Calculated properties

Task: estimate the DD-r2SCAN result for a defect pair of F at the O position and Y at the Hf position (FO–YHf) in ferroelectric orthorhombic HfO2 (lowest-energy configuration for each charge state) (remark: not checked against measurements).
Answer: V_rel (q = 0) 6.6 Å³, slope of the defect formation energy versus biaxial strain in the (001) plane (tensile positive) for charge state 0 -122 meV/% and strain derivative of the defect formation energy under uniaxial tension along [100], charge state 0 -39 meV/%

Task: estimate the HSE06 result for C on O's site next to Ga on Hf's site in HfZrO4 in Pc (an ordered alloy, in its lowest form at each charge) (remark: not checked against measurements).
Answer: relaxation volume ΔV_rel of the +3 charge state, Fermi energy at the valence band edge 8.3 Å³, relaxation volume in charge state +3 with the Fermi level at the conduction band minimum 13.5 Å³, biaxial strain coefficient of the formation energy ((001) plane, tensile strain positive) in charge state +3, Fermi energy at the valence-band maximum -248 meV/% and linear coefficient of E_f(ε) for uniaxial stress in the [100] direction, ε > 0 in tension, charge state +3, ε_F at the VBM -203 meV/%

Task: estimate the DD-r2SCAN result for a defect pair of C at the O position and N at the O position (CO–NO) in α-quartz SiO2 (lowest-energy configuration for each charge state) (remark: depends on the cell's size; not checked against measurements).
Answer: relaxation volume ΔV_rel of the +1 charge state, Fermi energy at the valence band edge -24.9 Å³, relaxation volume in charge state +1 with the Fermi level at the conduction band minimum -4.2 Å³, biaxial strain coefficient of the formation energy ((001) plane, tensile strain positive) in charge state +1, Fermi energy at the valence-band maximum 131 meV/%, strain derivative of the defect formation energy for uniaxial stress along [100] (tensile strain positive), charge state +1, E_F at the VBM, minimum over defect orientations -17 meV/% and formation energy change per unit tensile strain under [100] uniaxial stress, highest value over orientations, q = +1, E_F at the valence band maximum 135 meV/%

Task: estimate the HSE06 result for a defect pair of Ca at the Ga position and an O vacancy (CaGa–VO) in monoclinic Ga2O3 (lowest-energy configuration for each charge state) (remark: not checked against measurements).
Answer: relaxation volume ΔV_rel of the -1 charge state, Fermi energy at the valence band edge 6.7 Å³, relaxation volume in charge state -1 with the Fermi level at the conduction band minimum -0.7 Å³, biaxial strain coefficient of the formation energy ((001) plane, tensile strain positive) in charge state -1, Fermi energy at the valence-band maximum -70 meV/% and linear coefficient of E_f(ε) for uniaxial stress in the [100] direction, ε > 0 in tension, charge state -1, ε_F at the VBM -50 meV/%

Q: What does r²SCAN give for a Fe interstitial defect (Fe_i) in argutite (GeO2) (most stable configuration on the diffusion path) (remark: not checked against measurements)?
A: The relaxation volume ΔV_rel of the +2 charge state, Fermi energy at the valence band edge is 14.0 Å³ and the relaxation volume in charge state +2 with the Fermi level at the conduction band minimum is 30.5 Å³.

Task: estimate the HSE06 result for a defect pair of Hf at the Al position and Si at the Al position (HfAl–SiAl) in wurtzite AlN (lowest-energy configuration for each charge state) (remark: not checked against measurements).
Answer: relaxation volume ΔV_rel of the +1 charge state, Fermi energy at the valence band edge 5.4 Å³, relaxation volume in charge state +1 with the Fermi level at the conduction band minimum 12.4 Å³, biaxial strain coefficient of the formation energy ((001) plane, tensile strain positive) in charge state +1, Fermi energy at the valence-band maximum -89 meV/%, strain derivative of the defect formation energy for uniaxial stress along [100] (tensile strain positive), charge state +1, E_F at the VBM, minimum over defect orientations -68 meV/% and formation energy change per unit tensile strain under [100] uniaxial stress, highest value over orientations, q = +1, E_F at the valence band maximum -6 meV/%

Task: estimate the HSE06 result for P on Si's site next to S on C's site in 4H-SiC in P63mc (in its lowest form at each charge) (remark: not checked against measurements).
Answer: relaxation volume ΔV_rel of the +1 charge state, Fermi energy at the valence band edge 9.6 Å³, relaxation volume in charge state +1 with the Fermi level at the conduction band minimum 10.0 Å³, biaxial strain coefficient of the formation energy ((001) plane, tensile strain positive) in charge state +1, Fermi energy at the valence-band maximum -319 meV/%, strain derivative of the defect formation energy for uniaxial stress along [100] (tensile strain positive), charge state +1, E_F at the VBM, minimum over defect orientations -152 meV/% and formation energy change per unit tensile strain under [100] uniaxial stress, highest value over orientations, q = +1, E_F at the valence band maximum -75 meV/%

Task: estimate the HSE06 result for Sn on Zn's site next to a vacancy of Zn in wurtzite ZnO in P63mc (in its lowest form at each charge) (remark: not checked against measurements).
Answer: relaxation volume ΔV_rel of the +2 charge state, Fermi energy at the valence band edge 12.9 Å³, relaxation volume in charge state +2 with the Fermi level at the conduction band minimum 18.1 Å³, biaxial strain coefficient of the formation energy ((001) plane, tensile strain positive) in charge state +2, Fermi energy at the valence-band maximum -218 meV/%, strain derivative of the defect formation energy for uniaxial stress along [100] (tensile strain positive), charge state +2, E_F at the VBM, minimum over defect orientations -64 meV/% and formation energy change per unit tensile strain under [100] uniaxial stress, highest value over orientations, q = +2, E_F at the valence band maximum -60 meV/%